Simulation summary

r2SCAN gives a Cl_C-N_C pair in 4H-CSi (4H polytype, +2 charge state, C site with 4 Si neighbors at 1.88–1.90 Å) (remark: such values missed their lab check; the frozen core may make Si's shifts 10 to 20% too large) a Si 2p binding energy shift relative to defect-free bulk in the initial-state approximation (single atom 1.8 Å from the defect centre) of 0.58 eV, an initial-state chemical shift of the silicon 2p binding energy, referenced to the perfect host, for the atom with the 3rd highest value among 3 distinct kinds located 2.5 Å from the centre of the defect of 0.88 eV, an initial-state Si 2p core-level shift (ΔBE) from pristine bulk for one atom in the shell 2.5 Å from the defect center, ranked 2nd of the shell's 3 site classes by decreasing value of 0.99 eV, an initial-state Si 2p core-level binding energy shift relative to pristine bulk, averaged over 2 atoms at 2.5 Å from the defect center (highest value among 3 inequivalent site types at that distance) of 1.63 eV, a Si 2p binding energy shift relative to defect-free bulk in the initial-state approximation (single atom 3.5 Å from the defect centre) of 1.60 eV and a Si 2p binding energy shift relative to defect-free bulk in the initial-state approximation (single atom 3.7 Å from the defect centre) of 0.30 eV.
r2SCAN predicts that an Al_Si-C_Si pair in Si (charge state -1) (remark: such values missed their lab check; one k-point can split like atoms by about 0.3 eV; the frozen core may make Si's shifts 10 to 20% too large) has a mean initial-state Si 2p binding energy shift of 3 atoms at 2.5 Å from the defect centre, relative to the pristine crystal of 0.30 eV, a mean initial-state Si 2p binding energy shift of 3 atoms at 3.1 Å from the defect centre, relative to the pristine crystal of -0.79 eV, a mean initial-state Si 2p binding energy shift of 5 atoms at 3.8 Å from the defect centre, relative to the pristine crystal of -0.20 eV, a mean initial-state Si 2p binding energy shift of 5 atoms at 4.1 Å from the defect centre, relative to the pristine crystal of -0.38 eV and a mean initial-state Si 2p binding energy shift of 3 atoms at 4.5 Å from the defect centre, relative to the pristine crystal of -0.23 eV.
r2SCAN gives the point defect As_Si in alpha-quartz O2Si (charge state +1) (remark: such values missed their lab check; the frozen core may make Si's shifts 10 to 20% too large) a mean initial-state Si 2p binding energy shift of 4 atoms at 3.1 Å from the defect centre, relative to the pristine crystal of 1.26 eV.
r2SCAN predicts that a Ge_Si-P_Si pair in beta-N4Si3 (space group P63/m, hexagonal) (charge state +1) (remark: such values missed their lab check) has a Si 2p binding energy shift relative to defect-free bulk in the initial-state approximation (single atom 4.4 Å from the defect centre) of 0.65 eV.